Computed values

the gas-phase dissociation GeOI2⁻ → GeOI + I⁻ | ωB97M-V//ωB97X-D3(BJ) (remark: not checked against measurements) | 0 K dissociation energy 1.76 eV
alpha-quartz SiO2 (space group P3221), C on Si's site next to Mg on Si's site, charge -1, spin 1/2, about C1 symmetry, nucleus: O with 2 Si at 1.61 to 1.62 Å, 2.52 Å from the atom with the most spin | HSE06 hybrid DFT | ¹⁷O isotropic hyperfine coupling constant -16.8 MHz | axial component of the ¹⁷O hyperfine tensor, (A∥ − A_iso)/2 -8.21 MHz | oxygen-17 quadrupole coupling constant (QCC) -5.23 MHz | asymmetry parameter η 0.15 | N↑ − N↓ in the atom's Voronoi cell 0.043 electrons | integrated s spin density inside the atomic PAW sphere 0.002 electrons
gas-phase DI channel e⁻ + TeO₃ → 2e⁻ + TeO₂⁺ + O | CCSD(T)//ωB97X-D3(BJ) (remark: not checked against measurements; spin-contaminated) | thermochemical threshold Eth(0 K) 12.82 eV
HfO₂(1̄11) (monoclinic, hydroxylated, terminal OH 2.3/nm², bridging OH 2.3/nm²), band of the umbrella of CH3 bonded to Si (3 modes per cell) at the reacting site after the step O-H* + SiMe3Cl → O-SiMe3* + HCl, 1.3 nm² surface cell | r2SCAN+rVV10 (remark: such values missed their lab check in r2SCAN+rVV10; the product may have lower forms) | harmonic band position averaged over modes with intensities as weights 1252 cm^-1 | harmonic vibrational frequency upon H-to-D isotopic substitution 998 cm^-1
MgZnO₂ (space group Pmc2₁), point defect Sc_{Mg}, atomically ordered alloy | r2SCAN meta-GGA | d_min(Sc–O), q = +1 2.00 Å | Sc dopant offset from the lattice site at q = +1 0.04 Å
shorted parallel-plate capacitor made of (0001)-oriented WZ Al₀.₆₇Sc₀.₃₃N and (111)-oriented, nitrogen-terminated NbN electrodes, idealized single-domain stack with sharp interfaces, film of 8 cation planes with minority cations ordered in zigzag chains, its in-plane lattice imposed on NbN (NaCl prototype) | r2SCAN+rVV10 (remark: this method missed its lab check; the electrode is strained by up to 5.0%; an electrode reconstructed; includes any change in the interface's bonding) | electron barrier change ΔΦn upon polarization switching (away from the electrode minus toward it) 0.11 eV | Φn(P away from electrode) − Φn(P toward electrode), scaled to a thick film 0.11 eV | effective screening length of the electrodes 0.004 Å
reaction HCOOH* + F* → HCOO* + HF* on Mo(110) precovered with 7.1 F per nm², supercell area of 1.12 nm² | RPBE//rev-vdW-DF2 (remark: the layer rearranges into a higher form than its reference, and a lower one may exist; an adsorbed state may be short-lived) | activation energy of the reverse reaction from the separately adsorbed products 0.24 eV
adlayer of RhCp on Rh(211), supercell area of 1.78 nm² | rev-vdW-DF2 | electron work function at a surface coverage of 4.5 nm⁻² 4.29 eV | mean Bader charge per adsorbate at 4.5 per nm² -0.08 e
HfNi₄P₂ (space group P4₂/mnm), r2SCAN-optimized geometry | HSE06 + Boltzmann transport with a constant mean free path (remark: the same calculation in r2SCAN missed its lab check) | apparent carrier density 1/(e·abs(⟨RH⟩)) at 295 K 5.04 ×10²² cm⁻³ | Hall mobility per nm of mean free path at 295 K 1.06 cm2/V·s
interstitial H in amorphous In-Ga-Zn oxide (In:Ga:Zn = 5:1:6), charge 0, with H bonded to Zn at 1.78 Å, Zn at 1.80 Å, In at 2.09 Å, and 2.27 Å from the nearest O | r2SCAN meta-GGA (remark: a learned potential made the glass) | QTAIM charge of H -0.27 e
Cl at the (10-13)[1-210] symmetric tilt grain boundary in hcp Ru, one solute atom per 0.67 nm² | r2SCAN meta-GGA (remark: not checked against measurements; the host has moments that may be an artifact) | E_seg^FS (substitutional site in bulk Ru → as-cleaved surface site, negative = bound) -5.75 eV
exchange reaction Al(CH₃)₂Cl(g) + Si₂H₆(g) → AlH(CH₃)Cl(g) + CH₃SiH₂SiH₃(g) | ωB97X-D3(BJ) | Al-H distance (new bond, first product) 1.58 Å | Mayer bond index for the Al-H bond formed in the first product 0.95 | Hirshfeld stockholder charge on the first product's aluminum atom 0.55 e | new Si–C bond length in the second product 1.88 Å | BO_Mayer(Si–C) of the new bond in product 2 1.11 | net charge on the second product's reaction-site silicon from Hirshfeld population analysis 0.23 e